Computed values

An O atom (bonded to 3 Hf at 2.08 to 2.27 Å; 2.4 Å from the defect's centre; 4.4 Å into the amorphous HfO2 from the interface) at an O vacancy (charge +2; 5.1 Å into the amorphous HfO2 from the interface) in a stack of a-HfO2-coated a-Al2O3 was studied in PBEsol ΔSCF on HSE06 geometries (remark: atoms' shifts narrowly missed their lab check; one small model of the interface; includes a wider rearrangement of the stack), where its O 1s core-level shift relative to the same atom in the defect-free structure equals 0.36 eV, its initial-state contribution to the O 1s core-level shift relative to the same atom without the defect equals 0.46 eV and its final-state contribution to the O 1s core-level shift relative to the same atom without the defect equals -0.10 eV.
C-substituted InP (F-43m, 1.56% C occupancy on the In site, 3.1×10²⁰ cm⁻³) (dopants neutral and periodically arranged, cell fixed at undoped r2SCAN+rVV10, Wyckoff site symmetry 3m, no SOC) was studied in LAK on r2SCAN geometries (remark: not checked against measurements; another form is close in energy, and other methods may prefer it), where its doping-induced energy shift of the lowest VBM sublevel, majority spin equals -0.009 eV, its spectral weight of the lowest level of the split valence band edge (majority spin) equals 80 %, its dopant-induced shift ΔE of the second-lowest sublevel of the majority-spin valence-band edge equals 0.377 eV and its spectral weight of the second-lowest majority-spin level derived from the valence-band edge equals 11 %.
A surface Si atom (bonded to 3 N, and to O of the adsorbate; 0.2 Å above the adsorbate-free surface's top heavy atom) beside intact adsorbed H2O on bare (10-10)-oriented β-Si3N4 surface (0.76 nm⁻² coverage) was studied in PBEsol ΔSCF on r2SCAN+rVV10 geometries (remark: its lab check passed, but had no case like this), where its Si 2p3/2 BE (vs. E_vac of the adsorbate-free surface, one-point calibration to experiment) equals 108.42 eV and its Si 2p3/2 CLS relative to the substrate component equals 1.15 eV.
Within r2SCAN+rVV10, P21/c Hf0.5Zr0.5O2 with 6.25% of the cations replaced by La and 3.12% by W (0 GPa, Zr15Hf14La2WO64 quasirandom supercell, single configuration) is found to have a calculated density of 7.867 g/cc and an effective polar phonon wavenumber of 329 cm⁻¹.
A Zn atom (bonded to 4 O; 3.90 Å from the defect) at an O vacancy (charge 0; the missing O was bonded to 1 In and 2 Zn; nearest metals Zn at 1.6 Å, Zn at 1.6 Å, In at 1.9 Å, Zn at 3.3 Å and Zn at 3.4 Å) in amorphous In-Zn oxide (In:Zn = 1:2) was studied in HSE06 on r2SCAN geometries (remark: such values missed their lab check; a learned potential made the glass), where its ⁶⁷Zn quadrupole coupling C_Q (eQV_zz/h) equals -7.0 MHz.
Within r2SCAN on r2SCAN+rVV10 geometries, a surface F atom (bonded to Si, and to Al of the adsorbate; 0.1 Å above the adsorbate-free surface's top heavy atom) beside reacted AlEt3 (split into C4H10AlF (with F from the slab, on F) and C2H5 (on Si)) on F-terminated Si(100)-(2×1) (one F per dimer atom) (0.85 nm⁻² coverage) (remark: other products may be lower) is found to have a Bader effective charge of fluorine in the ground state of -0.90 e and a Bader charge of F with the core hole (hole charge included) of -0.12 e.
interstitial H near the interface of Si4O5N2 on Si(001) (0.0 Å into the amorphous Si4O5N2 from interface 1, bonded to 1 Si at charge +1, bonded to 1 Si at charge -1) was studied in HISS (remark: one site in one model; includes a wider rearrangement of the stack; its rebonding leaves an atom further out short of a bond; not converged with the cell's size; the same calculation in HSE06 missed its lab check), where its trap energy ET − EV for the 0/-1 transition, referenced to the Si valence band equals 0.95 eV.
Within r2SCAN+rVV10 with HSE06 band edges, F on S's site in stibnite Sb2S3 (space group Pnma) (on the 4c site with 3 Sb neighbours at a mean 2.75 Å, with the pure elements as reservoirs) (remark: not checked against measurements) is found to have an energy of defect formation with the Fermi level at the gap centre of -2.43 eV and a favored charge state for the Fermi level at the gap center of 1 e.
Within r²SCAN, a nearest-neighbor C_i–C_i pair in carbon (space group Fd-3m, No. 227) (charge -1, C1 symmetry, atom: the defect's C with the shorter distance to its nearest C, with 3 C as neighbours) is found to have an ωE (stiffest axis, all other atoms clamped) of 1567 cm⁻¹, an Einstein wavenumber along the intermediate principal axis (all other atoms fixed) of 1372 cm⁻¹ and a ν̃_E (softest axis, all other atoms fixed) of 635 cm⁻¹.
Within rev-vdW-DF2//r2SCAN+rVV10, the etch step (*O)SiF3 + H2O(g) + H2O(g) → *OH + H2O(g) + SiF3(OH)(g) (H2O breaking the last Si-O back bond, with a second H2O as the proton's relay; once the site has reacted with 2 HF) on α-cristobalite SiO2(101) surface with 4.9 single silanols/nm² (cell area 1.63 nm²) (remark: r2SCAN+rVV10 missed its lab check on barriers; a higher saddle may lie on the way; the saddle covers only a later part of the step) is found to have an Ea (from the adsorbed state) of 1.07 eV, a TS energy relative to isolated reactants of -0.33 eV and an overall reaction barrier, taken as the greatest climb from any state to a later one on the energy profile including desorption of 1.53 eV.
Within r2SCAN+rVV10, polar orthorhombic (Pca21) ZrO2 with Er on 6.25% of the cation sites and compensating vacancies on 1.56% of the O sites ((001) film at -2% biaxial strain, one quasi-random Zr30Er2O63 cell, lowest unconstrained path found for polarization reversal in 32 formula units) (remark: not checked against measurements) is found to have a ferroelectric switching barrier of 25.0 meV per formula unit.
S occupying Si sites at the coincidence-lattice interface of tetragonal MoSi2(110) against Ti-terminated TiN(111) (area per solute 0.71 nm², supercell with 4:9 surface cells, rotation angle 0.1°, in-plane strains in TiN of 0.9% and 0.6%) was studied in r²SCAN (remark: not checked against measurements; an idealized interface, with no sites tried inside the TiN), where its ΔE_seg for the lowest-energy segregation site, bulk MoSi2 substitutional reference (negative = attractive) equals -1.25 eV.
MoOCl3(ads) → MoOCl2(ads) + Cl(ads) on Si-terminated Mo5Si3(110) was studied in harmonic transition-state theory on rev-vdW-DF2 (remark: this method missed its lab check on barriers; the barrier may be too low, as DFT didn't follow the whole path), where its log10 of the reverse rate constant in s⁻¹ at 300 °C, per site at unit coverages equals 5.0 and its log₁₀ of the surface reaction probability per collision from the gas phase at 300 °C equals 0.0.
the reaction MoCp2Cl2* → MoCp2Cl* + Cl* on Mo(110) precovered with 24.0 B per nm² (supercell area of 1.75 nm²) was studied in rev-vdW-DF2 (remark: this method missed its lab check on clean surfaces' barriers; the search may have missed a lower arrangement of the layer), where its activation energy (Ea) relative to the adsorbed reactant state equals 0.38 eV and its Ea,app (from the gas-phase reactant) equals -1.63 eV.
the transition state of the gas-phase protolysis Ta((CH3)3CN)(N(CH3)2)3 + H2O2 → Ta((CH3)3CN)(N(CH3)2)2(OOH) + HN(CH3)2 (reaction path with 2S+1 = 1) was studied in ωB97X-D3(BJ), where its imaginary-mode wavenumber (magnitude) equals 595 cm⁻¹ and its Hirshfeld group charge Q of the atoms originating from the first reactant equals 0.12 e.
the gas-phase oxidative addition Ru(Me-amd)2(CO) + SiH2Cl2 → Ru(Me-amd)2(SiH2Cl)Cl(CO) (Me-amd: N,N'-dimethylacetamidinate) was studied in transition-state theory with Eckart tunneling on r2SCAN-D4//ωB97X-D3(BJ) (remark: the same calculation in ωB97M-V missed its lab check on rates; overstated, as the saddle lies below the reactants; may be far slower at low pressure; the pair may be trapped as a complex), where its log10 k at 100 °C (high-pressure limit, k in cm³ molecule⁻¹ s⁻¹) equals -14.6, its log10 k at 200 °C (high-pressure limit, k in cm³ molecule⁻¹ s⁻¹) equals -15.0, its log10 k at 300 °C (high-pressure limit, k in cm³ molecule⁻¹ s⁻¹) equals -15.2 and its log10 k at 400 °C (high-pressure limit, k in cm³ molecule⁻¹ s⁻¹) equals -15.3.
the reaction Rh(acac)(cod)* → Rh(CH3C(O)CHC(CH2)O)(cod)* + H* on Rh(111) precovered with 10.2 Si per nm² (1.57 nm² cell, acac: acetylacetonate, cod: 1,5-cyclooctadiene) was studied in r2SCAN+rVV10//rev-vdW-DF2 (remark: the same calculation in rev-vdW-DF2 missed its lab check on clean surfaces' barriers; the slab's lower magnetic state isn't used; it binds differently on the clean surface), where its transition-state energy relative to that on the clean surface, both referenced to the gas phase equals -0.02 eV.
GaN(10-10) with one NH2 on each top Ga and one H on each top N, after adsorption of 8.1 HF per nm² (0.99 nm² supercell) was studied in r2SCAN+rVV10 (remark: from a provisional projection), where its average H–N ICOHP of added H bonded to 1 N equals -8.50 eV and its ICOBI_avg (H–N) for added H with 1 H–N bonds equals 0.80.
Within r2SCAN+rVV10, the etch step Br2(g) → Br (on 1 Al) + Br (on 1 O), with the surface's O-Al formed (Br2 breaking its Br-Br bond) on Al2O3(0001) (α phase, clean surface) (cell area 1.37 nm²) (remark: charges from the smooth valence density) is found to have a Bader charge summed over all atoms from the incoming gas in the adsorbed-product configuration of -0.44 e.
Within DD-PBE0 on HSE06 geometries, Rh on Sn's site in rutile SnO2 (space group P42/mnm) (charge +1, spin 1, about D2h symmetry, nucleus: Rh with 6 O at 1.94 to 1.96 Å, part of the defect and with the most spin) (remark: transition-metal guests' couplings missed their lab check; the orbital term is left out, and may be large) is found to have an isotropic hyperfine constant a_iso of rhodium-103 of 39.6 MHz and an anisotropic ¹⁰³Rh hyperfine constant b (A∥ = a + 2b) of -10.8 MHz.
Within ωB97M-V//ωB97X-D3(BJ), gas-phase ligand exchange between SiH2(OCH3)2 and BH3 to form SiH3OCH3 and BH2OCH3 (remark: not checked against measurements) is found to have a ΔH of reaction at 298 K of -41.6 kJ mol⁻¹, a ΔG of reaction at 100 °C and 1 bar of -48.5 kJ mol⁻¹, a ΔG of reaction at 200 °C and 1 bar of -50.9 kJ mol⁻¹, a ΔG of reaction at 300 °C and 1 bar of -53.4 kJ mol⁻¹ and a ΔG of reaction at 400 °C and 1 bar of -55.9 kJ mol⁻¹.
Within r²SCAN, a nearest-neighbor S_N–H_i pair in c-boron nitride (charge 0, C3v symmetry, atom: the defect's H, with 1 B as neighbours) is found to have an ωE (stiffest axis, all other atoms clamped) of 2857 cm⁻¹, an Einstein wavenumber along the intermediate principal axis (all other atoms fixed) of 1865 cm⁻¹ and a ν̃_E (softest axis, all other atoms fixed) of 1858 cm⁻¹.
grain-boundary diffusion of B in the Σ9 (221)[1-10] symmetric tilt boundary of bcc W was studied in RPBE (remark: the same calculation in r2SCAN missed its lab check), where its ΔE for moving the solute from its most stable bulk W site to the segregation site (negative = downhill) equals -3.22 eV.
Within r²SCAN, the Li_Ru defect in Al3Ru2 (space group I4/mmm, No. 139) (rich limits from the elemental reference phases or the onset of spontaneous vacancy formation, neglecting secondary compound phases) (remark: not checked against measurements) is found to have a heat of solution of bulk lithium at the Ru-rich limit of 1.59 eV and a heat of solution of bulk lithium at the Al-rich limit of -0.33 eV.